Simulation summary

Compound; System; Method; Remark; Shortest Hf–O bond length [Å]; d_max(Hf–O) [Å]; Hf–O(ads) bond length [Å]
amorphous HfO2 with 6.7 OH per nm²; "surface Hf atom (bonded to 6 O, and to O of the adsorbate; 3.2 Å below the adsorbate-free surface's top heavy atom) beside intact adsorbed HCOOH, coverage 0.84 per nm²"; r2SCAN+rVV10; "one small patch, and a learned potential made the glass; at best metastable, as a reacted form is lower"; 2.01; 2.25; 2.35